Computed values

Q: What does HSE06 on r²SCAN geometries give for an O atom (bonded to 2 In and 1 Ga; 2.60 Å from the defect) at interstitial H (charge +1; as a hydroxyl; nearest metals Ga at 2.5 Å, In at 2.7 Å, Zn at 3.0 Å, In at 3.2 Å and Ga at 3.6 Å) in amorphous InGaZnO4 (cooled at 270 K/ps) (remark: such values missed their lab check; a learned potential made the glass)?
A: The quadrupole coupling C_Q of ¹⁷O is 5.46 MHz.

Q: What does r²SCAN give for an O atom (bonded to 4 In at 2.12 to 2.29 Å) in amorphous indium gallium zinc oxide with an atomic ratio of In:Ga:Zn = 5:1:3 (melt-quench model no. 4, without defects) (remark: such values missed their lab check; a learned potential made the glass)?
A: The quadrupole coupling C_Q of ¹⁷O is 4.06 MHz and the field-gradient asymmetry η is 0.28.